Calculated properties

crystal; symmetry; method; remark; result; measured
R-Nb2O5; C2/m; r2SCAN0; without LO-TO splitting; highest phonon wavenumber at q = 0 (without LO–TO splitting) 858 cm⁻¹; highest zone-centre phonon = 995 cm⁻¹ (N, 298 K)
YSbTe; Pnma; r2SCANh; -; "calculated min. direct gap 1.17 eV; ρ 6.59 g/cc; E_hull (compound itself excluded from the hull) 35 meV/atom"; -
Ga4GeO7; Pmn2_1; DFT (r2SCAN); -; ΔHf -1.82 eV atom⁻¹; -
Ni2Ta3Si; Fd-3m; DFT (r2SCAN); -; ΔHf -0.43 eV atom⁻¹; -